Simulation summary

crystal; space group; system; method; remark; result
tetragonal NbRh; P4/mmm, tetragonal; antimony substitutional on rhodium (Sb_Rh), 1 in 16; optB88-vdW; -; density of states within about 0.4 eV of the Fermi level 0.788 states/eV per atom
Si3C4; Imm2; -; LDA; -; density of states within about 0.4 eV of the Fermi level 0.109 states/eV per atom
ZrGa2-type Al2Ti; -; -; r2SCAN+SOC; -; density of states within about 0.4 eV of the Fermi level 0.438 states/eV per atom
orthorhombic CPZr3; Cmcm, orthorhombic; (100) surface, 6.9 Å film; r2SCAN; -; surface energy 2.52 J/m2
triclinic AlAsGeSr2; P-1, triclinic; neutral strontium vacancy (V_Sr) (8-fold site), 30-atom cell; r2SCAN; -; "mean outward shift of the defect site's first shell of neighbours -0.203 Å; largest shift of a host atom 1.042 Å"
In4Al4As5Sb3; Cm; neutral Sb vacancy (next to 1 Al and 3 In), 32-atom cell; r2SCAN; -; "mean outward shift of the defect site's first shell of neighbours -0.238 Å; largest shift of a host atom 0.447 Å"
trigonal Ga2In4SSe5; P3m1, trigonal; neutral antisite gallium on the indium sublattice (Ga_In) (site 1 of 4), 36-atom cell, from the pure elements; SevenNet-0 (machine-learned potential); doubtful: it includes the strain energy of another functional's geometry; formation energy -0.30 eV
tetragonal Ag3Au12Ga; P4/mmm, tetragonal; neutral gold vacancy (V_Au) (site 5 of 5), 32-atom cell, from the pure elements; r2SCAN+D3(BJ)+SOC; doubtful: it includes the strain energy of another functional's geometry; formation energy 0.52 eV
Pb2HgSnTe3Se; Pm; -; PET-MAD-S 1.6 (machine-learned potential); -; formation energy -0.37 eV/atom
Ge5Si9C2; Pmm2; As substituting for Ge (next to 1 C), 1 in 20; GFN1-xTB (tight binding); -; density of states within about 0.4 eV of the Fermi level 0.172 states/eV per atom
cubic As3Ti4; I-43d, cubic; neutral arsenic vacancy (V_As), 28-atom cell; r2SCAN; -; density of states within about 0.4 eV of the Fermi level 0.698 states/eV per atom
monoclinic Au6Hf2Ru; C2/m, monoclinic; -; HSE12s; -; calculated band gap 0.00 eV
tetragonal ClNU; P4/nmm, tetragonal; -; PBEsol; -; largest spin moment on one atom 1.548 μB
orthorhombic AsCu3Se4; Pmn2_1, orthorhombic; neutral antisite copper on the arsenic sublattice (Cu_As), 32-atom cell; PBEsol; -; density of states within about 0.4 eV of the Fermi level 0.501 states/eV per atom
hexagonal AsFeMn; P-62m, hexagonal; (10-10) surface, 10.7 Å film; HSE06; -; "density of states within about 0.2 eV of the Fermi level 0.328 states/eV per atom; spin polarisation near the Fermi level -11.78 %; largest spin moment on one atom 3.989 μB"
tetragonal AlRu2W; P4/mmm, tetragonal; -; PET-OMat-S (machine-learned potential); without LO-TO splitting; highest zone-center phonon frequency 342 cm-1